Simulation summary

r2SCAN meta-GGA predicts that monoclinic V₂NaCsO₆ in C2/c has a r2SCAN gap without the coupling of 3.33 eV.
r2SCAN meta-GGA gives monoclinic SnBaTe₃ in C2/m a r2SCAN gap without the coupling of 0.71 eV.
r2SCAN meta-GGA gives orthorhombic BiSeCl in Pnma a r2SCAN gap without the coupling of 2.17 eV.
r2SCAN meta-GGA gives orthorhombic ordered Sr₀.₅Ca₁.₅Si in Pmc2₁ a r2SCAN gap without the coupling of 0.65 eV.
r2SCAN meta-GGA predicts that triclinic C₁₁H₈FNO in P1̄ has a r2SCAN gap without the coupling of 2.74 eV.
r2SCAN meta-GGA gives tetragonal Ca₂LiNS in P4/mmm a r2SCAN gap without the coupling of 1.38 eV.
r2SCAN meta-GGA predicts that monoclinic C₆H₈N₂O₄ in P2₁/c has a r2SCAN gap without the coupling of 2.08 eV.
r2SCAN meta-GGA predicts that AgZn2AlS4 in I-42m has a r2SCAN gap without the coupling of 2.42 eV.